Compound; Space group; Case; Functional; Strain energy per atom [meV per atom]; Longitudinal stress in uniaxial tension (+) or compression (−) [GPa]
ordered Sn₀.₂Si₀.₈C; P3m1; +2% uniaxial strain along [0001]; MACE-MPA-0 (machine-learned potential); 5.852; 7.899